formula  system  method  remark  ¹³C Fermi contact term a [MHz]  ¹³C anisotropic hyperfine parameter b (A∥ = a + 2b) [MHz]
4H-SiC  silver-for-silicon substitution, 4H polytype, charge +1, spin 1, on the hexagonal site of Si, about C1 symmetry, nucleus: C with 3 Si at 1.85 to 1.86 Å and 1 Ag at 2.15 Å, with the most spin, mean of 2 alike  r2SCAN on HSE06 geometries  in a test radical the isotropic part was over 25% off the all-electron value  35.4  20.4
cubic diamond (C)  complex formed by nitrogen at a substitutional site and aluminum at a substitutional site, charge -1, spin 1/2, about Cs symmetry, nucleus: C with 4 C at 1.49 to 1.55 Å, 1.49 Å from the atom with the most spin, mean of 2 alike  r2SCAN on HSE06 geometries  in a test radical the isotropic part was over 25% off the all-electron value  -26.1  0.88